{"compound": "CH₃C(CH₂)(CH₃)NH₂(ads) → CH₃C(CH)(CH₃)NH₂(ads) + H(ads) on the Rh(111) surface", "method": "optB88-vdW//rev-vdW-DF2", "remark": "not checked against measurements", "Δ_rE for separately adsorbed species [eV]": -0.15}
{"compound": "Al(EtCp) adsorbed on Al/Ir-terminated IrAl(110)", "method": "rev-vdW-DF2", "adsorption zero-point energy difference, adsorbed minus free state [eV]": 0.04, "net charge of the adsorbed species by Bader analysis [e]": 1.17, "work function shift on adsorption at 1 adsorbate per 1.02 nm² [eV]": -0.90, "largest harmonic frequency of the adsorbed species [cm⁻¹]": 3154}
{"compound": "clean C54 TiSi₂(001) surface", "system": "surface Ti atom (bonded to 5 Si, and to Cl of the adsorbate; 0.1 Å above the adsorbate-free surface's top heavy atom) beside adsorbed atomic Cl, 0.64 nm⁻² coverage", "method": "PBEsol ΔSCF on r²SCAN+rVV10 geometries", "remark": "its lab check passed, but had no case like this; the thin slab distorts; the surface is metastable, as it has a lower form; includes a rearrangement of the slab; a bond of the surface opens", "Ti 2p3/2 binding energy shift relative to the substrate peak [eV]": 0.73}
{"compound": "a-InGaZnO₄ cooled at a rate of 3 × 10¹² K/s", "system": "Ga atom (neighbours O at 1.81, 1.84 and 1.92 Å; H at 1.64 Å; nearest metal Zn at 3.05 Å; 1.64 Å from the defect) at an O vacancy holding two H (charge 0; as two H on metals; the missing O was bonded to 1 In, 1 Ga and 2 Zn; nearest metals Ga at 1.9 Å, Zn at 2.2 Å, In at 2.4 Å, Zn at 2.5 Å and Ga at 3.5 Å)", "method": "LAK ΔSCF on r²SCAN geometries", "remark": "not checked against measurements; a learned potential made the glass", "Ga 2p core-level binding energy shift relative to the Ga average in the defect-free film [eV]": -0.04}
{"compound": "polar orthorhombic Pca2_1 phase of ZrO₂ with 12.5% of its cations replaced by La clustered on neighbouring sites and 3.12% of its O sites vacant for charge compensation", "system": "0 GPa, relaxed Zr₂₈La₄O₆₂ supercell, single domain, 1-axis on the long axis, 3-axis on the polarization vector as defined from cubic fluorite", "method": "r2SCAN meta-GGA", "remark": "not checked against measurements; the polar phase is strongly distorted", "elastic constant C44 [GPa]": 62, "elastic constant C55 [GPa]": 19, "elastic constant C66 [GPa]": 83}
{"compound": "amorphous In₂O₃", "system": "In atom (bonded to 6 O; 2.76 Å from the defect) at an O vacancy holding two H (charge +2; as one H on metal and a hydroxyl; the missing O was bonded to 4 In; nearest metals In at 1.9 Å, In at 2.2 Å, In at 2.3 Å, In at 2.5 Å and In at 3.7 Å)", "method": "r2SCAN meta-GGA", "remark": "such values missed their lab check, which had only other elements; a learned potential made the glass; the sign means little, as η is near 1", "quadrupole coupling constant C_Q of ¹¹⁵In [MHz]": -202, "η_Q": 0.92}
{"compound": "tetragonal (P42/nmc) HfO2 with Sr on 6.25% of the cation sites and compensating vacancies on 3.12% of the O sites, with the dopants filling adjacent cation planes in turn, normal to the polar phase's b axis", "system": "stress-free, Hf30Sr2O62 cell", "method": "r2SCAN meta-GGA", "remark": "the same calculation in r2SCAN+rVV10 missed its lab check; the tetragonal cell is distorted, and is tetragonal only on average", "tr(ε^S)/3 (static, relative)": 30.2, "minimum principal static dielectric constant (clamped, constant strain)": 24.8, "median principal value of the static relative permittivity tensor, constant strain": 26.9, "largest principal low-frequency dielectric constant, clamped (fixed strain)": 39.0}
{"compound": "α-Al2O3", "space_group": "R-3c", "system": "Cr on Al's site, in its lowest form at each charge", "method": "HSE06 hybrid DFT", "remark": "not checked against measurements", "relaxation volume ΔV_rel of the 0 charge state [Å^3]": 3.1}
{"compound": "silanol-terminated alpha-cristobalite SiO₂ (101) surface, 4.9 OH nm⁻², all single silanols", "system": "etch step (*CH2)2(*O)SiF + CH3F(g) → (*CH2)(*O)SiF2 + *CH2(CH3) (CH3F breaking the Si-C back bond; CH2 in place of two of the site's O neighbours), 1.63 nm² slab cell", "method": "RPBE//r²SCAN+rVV10", "remark": "not checked against measurements", "E_ads before reaction (negative = bound) [eV]": -0.12, "reaction energy ΔE_r from the isolated reactants to the product [eV]": 2.14, "minimum ΔE_rxn over the sites sampled (separated reactants → product) [eV]": -0.30}
{"compound": "short-circuited Ir(001)/KNbO₃(001)/Ir(001) capacitor with a tetragonal P4mm film", "system": "17 cation planes thick, ending in NbO2, fcc Ir strained to fit the film, abrupt single-domain model", "method": "r²SCAN+rVV10", "remark": "the same calculation in HSE06 missed its lab check; sensitive to the k-mesh; carriers spilled into the film in r2SCAN+rVV10, so barriers and fields reflect a pinned band edge, not the interface", "E_C − E_F at the interface that the polarisation points away from [eV]": 0.21, "electron SBH at the interface on the head side of the polarization vector [eV]": -0.53, "hole barrier height for polarization directed away from the interface [eV]": 1.76, "φ_Bp at the interface where P points from the film into the electrode [eV]": 2.51}
{"compound": "an adlayer of SiCl on Si-terminated Mo3Si(110)", "system": "1.35 nm² cell", "method": "r²SCAN+rVV10//rev-vdW-DF2", "remark": "not checked against measurements; at best metastable in rev-vdW-DF2; lies above a mixture of thinner and denser layers in rev-vdW-DF2", "coverage-dependent average formation energy per adsorbate, θ = 10.3 nm⁻², relative to SiH₄, HCl and H₂ in the gas phase [eV]": -1.09, "coverage-dependent average formation energy per adsorbate, θ = 11.1 nm⁻², relative to SiH₄, HCl and H₂ in the gas phase [eV]": -0.93}
{"compound": "Au", "system": "Mn–vacancy pair, lowest-energy state along the hop path", "method": "DFT (PBEsol)", "remark": "a rival form or path lies close; this method missed its lab check", "trace of the relaxation volume tensor [Å^3]": -9.3}